DFT results

Compound, Space group, System, Method, Remark, Result
anatase-phase TiO₂ with 1 Ti replaced by La and 1 O replaced by F in a cell of 16 formula units, -, "lowest arrangement found, stress-free, space group Pm, the ideal anatase cell's axes a ≤ b", PBEsol on r2SCAN+rVV10 geometries, not checked against measurements, average Born effective charge of Ti along the a axis 6.34 e; average Born effective charge of Ti along the b axis 6.21 e; average Born effective charge of Ti along the c axis 5.50 e; average Born effective charge of La along the a axis 4.70 e; average Born effective charge of La along the b axis 3.85 e; average Born effective charge of La along the c axis 4.83 e
Mo(110) clean surface, -, "reaction BH3 → BH2* + H* (dissociative adsorption), 1.12 nm² cell", r2SCAN+rVV10, -, TS bond length of the B–H bond that is cleaved 1.79 Å; lower bound on the size of the imaginary frequency along the reaction coordinate at the TS 662 cm^-1
nickel monosilicide, #62, "N at a vacancy trap on the Si sublattice, N next to 2 Si and 2 Ni, one Ni atom moved from its own site to a site of Si, including the vacancy's formation, N taken from N2 gas, removed Si referred to the pure element", PBEsol on rescaled r2SCAN geometries, not checked against measurements, E_sol (no ZPE) 3.06 eV; ΔE_sol (with r2SCAN ZPE correction) 3.11 eV
reaction Rh(acac)3* → Rh(CH3C(O)CHC(CH2)O)(acac)2* + H* on Si-terminated MnP-type RhSi(011) (axes b < a < c), -, acac: acetylacetonate, r2SCAN+rVV10//rev-vdW-DF2, this method puts whole depositions too far uphill, "reaction energy E_rxn, non-interacting separate adsorbates -2.13 eV"